| Compound | System | Method | Remark | Initial-state O 1s core-level binding energy shift relative to the O average in the defect-free film [eV] | Initial-state O 1s core-level binding energy shift relative to the same atom in the defect-free structure [eV] |
|---|---|---|---|---|---|
| amorphous Ga2O3 | O atom (bonded to 3 Ga; 2.81 Å from the defect) (the lower in shift of 2 such) at interstitial H (charge -1; as H on metal; nearest metals Ga at 1.6 Å, Ga at 2.2 Å, Ga at 2.5 Å, Ga at 2.6 Å and Ga at 3.2 Å) | r2SCAN | not checked against measurements; a learned potential made the glass; usually not the lowest form at this charge; includes a lasting rearrangement of the glass; without the cell's charged background, about 0.2 eV higher per unit of positive charge; with the core hole its sign may differ | -0.06 | -0.08 |